compound & space group & functional & energy of mixing ΔE$_{mix}$ (reference states: Y$_2$Sc$_3$InN$_6$ and Ga$_2$Sc$_3$InN$_6$, both in space group Cm) [meV atom⁻¹] \\
\hline
InSc$_3$GaYN$_6$ & Cm, #8 & AM05 & 8.626 \\